| Crystal | Space group | Theory | Result |
|---|---|---|---|
| rhombohedral Ba$_{2}$La$_{2}$NiTe$_{2}$O$_{12}$ | R$\bar{3}$ | PBEsol+DMFT at 600 K, paramagnetic | largest instantaneous local moment along one axis by DMFT 1.90 μB; paramagnet's largest lasting local moment along one axis by DMFT 1.9 μB; gap of the paramagnet by DMFT 3.9 eV |
| hexagonal CsCoCl$_{3}$ | P6$_{3}$/mmc | PBEsol+DMFT at 600 K, paramagnetic | largest instantaneous local moment along one axis by DMFT 2.89 μB; paramagnet's largest lasting local moment along one axis by DMFT 2.9 μB; gap of the paramagnet by DMFT 3.8 eV |
| perovskite TlCrO$_{3}$ | - | PBEsol+DMFT at 600 K, paramagnetic | largest instantaneous local moment along one axis by DMFT 3.05 μB; paramagnet's largest lasting local moment along one axis by DMFT 2.9 μB; gap of the paramagnet by DMFT 0.5 eV |
| tetragonal BaLaMn$_{2}$O$_{6}$ | P4/mmm | PBEsol+DMFT at 600 K, paramagnetic | largest instantaneous local moment along one axis by DMFT 3.59 μB; paramagnet's largest lasting local moment along one axis by DMFT 3.4 μB; paramagnet's gap by DMFT 0.0 eV |
| rhombohedral Li$_{2}$NiMn$_{3}$O$_{8}$ | R$\bar{3}$m | PBEsol+DMFT at 600 K, paramagnetic | largest instantaneous local moment along one axis by DMFT 3.15 μB; paramagnet's largest lasting local moment along one axis by DMFT 3.0 μB; gap of the paramagnet by DMFT 2.1 eV |
| orthorhombic MnTeO$_{3}$ | Pnma | PBEsol+DMFT at 600 K, paramagnetic | largest instantaneous local moment along one axis by DMFT 4.87 μB; paramagnet's largest lasting local moment along one axis by DMFT 4.9 μB; gap of the paramagnet by DMFT 4.0 eV |
| tetragonal Sr$_{2}$CoO$_{3}$Cl | P4/nmm | PBEsol+DMFT at 600 K, paramagnetic | largest instantaneous local moment along one axis by DMFT 3.71 μB; paramagnet's largest lasting local moment along one axis by DMFT 3.7 μB; gap of the paramagnet by DMFT 2.5 eV |